* Al3BAs2P2 in Cm: GAM heat of formation 0.17 eV atom⁻¹
* HfNiGe2 in P4/nmm: MACE-MPA-0 (machine-learned potential) heat of formation -0.53 eV atom⁻¹
* Pt4Cu in I4/m: MS-B86bl (remark: doubtful: it includes the strain energy of another functional's geometry) heat of formation -0.07 eV atom⁻¹
* Y6C2N in C2/m: BEEF-vdW (remark: doubtful: it includes the strain energy of another functional's geometry) heat of formation -0.60 eV atom⁻¹
* CuAlSeTe in Cc: DFT (r2SCAN) heat of formation -0.57 eV atom⁻¹
* Ti2RuPtBi2 in I-42d: MACE-MPA-0 (machine-learned potential) heat of formation -0.38 eV atom⁻¹
* YSc2N in R-3m: DFT-LDA (remark: doubtful: it includes the strain energy of another functional's geometry) heat of formation -1.20 eV atom⁻¹
* HfNbN2 in Pbcm: r²SCAN+SOC (remark: doubtful: it includes the strain energy of another functional's geometry) heat of formation -1.57 eV atom⁻¹
* BaPd5Au7 in Imm2: DFT (r2SCAN) heat of formation -0.26 eV atom⁻¹
* SnGeTe3 in P-31m: PET-OMAD-S (machine-learned potential) (remark: doubtful: it includes the strain energy of another functional's geometry) heat of formation -0.11 eV atom⁻¹
* antipolar orthorhombic zirconia: hybrid DFT (HSE06) heat of formation -3.58 eV atom⁻¹ [experimental value: ZrO2 (phase not stated): formation enthalpy = -1100.8 kJ/mol (298 K)]
* iron distannide in I4/mcm: DFT (PBEsol) (remark: not the ground state) heat of formation -0.07 eV atom⁻¹
* SnPb2TeO4Br2 in Amm2: MACE-MPA-0 (machine-learned potential) heat of formation -1.30 eV atom⁻¹
* Y8Cu3Au3Zn2 in I4/mmm: hybrid DFT (HSE06) (remark: doubtful: it includes the strain energy of another functional's geometry) heat of formation -0.54 eV atom⁻¹
* TiMnSb in P63/mmc: PET-OMat-S (machine-learned potential) heat of formation -0.21 eV atom⁻¹
* La2IrRu2Ni in C2/m: DFT (PBEsol) heat of formation -0.34 eV atom⁻¹
* SnGeBi4Se8 in Cm, sheet, 1 layer: vdW-DF2 heat of formation -0.32 eV atom⁻¹
* GaMoO4F in P4/nmm: DFT (PBEsol) heat of formation -2.08 eV atom⁻¹
* In8Ga in I4/mmm: MACE-MPA-0 (machine-learned potential) (remark: doubtful: it relaxed to a cell whose proportions differ from the given one's by over 8%) heat of formation 0.01 eV atom⁻¹
* Hf3Ni2Si3Ge in Cm: PET-OMat-S (machine-learned potential) heat of formation -0.72 eV atom⁻¹
* Ti4Mo2CoNi in I4/mmm: RPA@PBEsol (remark: doubtful: it includes the strain energy of another functional's geometry) heat of formation -0.22 eV atom⁻¹
* In4GaP2As3 in C2: DFT (r2SCAN) heat of formation -0.40 eV atom⁻¹
* HfZrS2Te2 in P2/m, sheet, 1 layer: MS0 (remark: doubtful: it includes the strain energy of another functional's geometry) heat of formation -1.24 eV atom⁻¹
* BaScCuTe3 in P2_1/m: DFT (r2SCAN) heat of formation -1.36 eV atom⁻¹
* HfZrIr2W2 in Imm2: hybrid DFT (HSE06) heat of formation -0.53 eV atom⁻¹
* ScSH in P-6m2: DFT (r2SCAN) heat of formation -1.59 eV atom⁻¹
* Ag3Cl5 in C2/m: TM (remark: doubtful: it includes the strain energy of another functional's geometry) heat of formation -0.45 eV atom⁻¹
* Hf2Zr3N4 in P-3m1: TM (remark: doubtful: it includes the strain energy of another functional's geometry) heat of formation -1.70 eV atom⁻¹
* HfCuGe2 in P4/nmm: vdW-DF-cx (remark: doubtful: it includes the strain energy of another functional's geometry) heat of formation -0.42 eV atom⁻¹
* BaSr3Cu2As2O2 in Pm: DFT (PBEsol) heat of formation -1.46 eV atom⁻¹
* HfZr3SiC2 in Cmcm: DFT (r2SCAN) heat of formation -0.93 eV atom⁻¹
* K2SrSnBr6 in R3: WC (remark: doubtful: it includes the strain energy of another functional's geometry) heat of formation -1.69 eV atom⁻¹